Task: estimate the r2SCAN result for amorphous Co89Zr11 (remark: a learned potential made the glass; some cells are partly ordered).
Answer: harmonic cV at 500 K 0.388 kJ/(kg K) and harmonic cV at 600 K 0.391 kJ/(kg K)

Task: estimate the r²SCAN+rVV10 result for non-crystalline Zr0.57Al0.27Y0.16O1.53N0.17 (remark: a learned potential made the glass).
Answer: harmonic cV at 500 K 0.592 kJ/(kg K) and harmonic cV at 600 K 0.613 kJ/(kg K)

Task: estimate the r²SCAN+rVV10 result for amorphous As26Se74 (remark: a learned potential made the glass; this method failed its lab check; its conductivities tend to be low).
Answer: Allen–Feldman κ at 100 K 0.131 W m⁻¹ K⁻¹, Allen–Feldman κ at 150 K 0.139 W m⁻¹ K⁻¹, Allen–Feldman κ at 200 K 0.142 W m⁻¹ K⁻¹, Allen–Feldman κ at 250 K 0.144 W m⁻¹ K⁻¹, Allen–Feldman κ at 400 K 0.146 W m⁻¹ K⁻¹ and Allen–Feldman κ at 500 K 0.146 W m⁻¹ K⁻¹

Q: What does HSE06 give for Ge on Ga's site in amorphous Ga2O3 (mean over sites) (remark: this method failed its lab check; a learned potential made the glass; often metastable)?
A: The donor level (1+/0) above Ev is 3.99 eV and the donor level (1+/0) below Ec is -0.24 eV.

Task: estimate the r²SCAN+rVV10 result for non-crystalline Nb2O5–Bi2O3 (71 mol% Nb2O5, 29 mol% Bi2O3) (remark: a learned potential made the glass).
Answer: high-frequency relative permittivity (ε∞) 4.65 and εs 28.1

Q: What does r²SCAN+rVV10 give for hydrogenated amorphous silicon, with 10% H (remark: a learned potential made the glass)?
A: The density ρ is 2.16 g cm⁻³.

Task: estimate the HSE06 result for non-crystalline Ge30Se70 (remark: a learned potential made the glass).
Answer: calculated Eg (without band tails) 2.403 eV

Q: What does r²SCAN with HSE06's shift give for non-crystalline B2O3–CaO–Al2O3–SiO2 (34.1 mol% B2O3, 34.1 mol% CaO, 14.1 mol% Al2O3, 17.8 mol% SiO2) (remark: a learned potential made the glass)?
A: The calculated Tauc bandgap Eg is 6.785 eV and the refractive index at 633 nm is 1.579.

Q: What does r²SCAN+rVV10 give for amorphous Si29Ga8Te63 (remark: a learned potential made the glass)?
A: The density d is 4.47 g cm⁻³.

Task: estimate the r²SCAN+rVV10 result for amorphous In41Sn36Ga23 oxide (remark: a learned potential made the glass).
Answer: harmonic cV at 500 K 0.452 kJ/(kg K) and harmonic cV at 600 K 0.467 kJ/(kg K)

Task: estimate the r²SCAN+rVV10 result for non-crystalline SnO2–Ga2O3–SiO2–ZnO (59 mol% SnO2, 15.6 mol% Ga2O3, 13.9 mol% SiO2, 11.6 mol% ZnO) (remark: a learned potential made the glass).
Answer: harmonic cV at 500 K 0.514 kJ/(kg K) and harmonic cV at 600 K 0.534 kJ/(kg K)

Task: estimate the r²SCAN+rVV10 result for non-crystalline Se40Te34Ge26 (remark: a learned potential made the glass).
Answer: mean Born effective charge of germanium 2.39 e, mean Born effective charge of selenium -1.50 e and mean Born effective charge of tellurium -0.06 e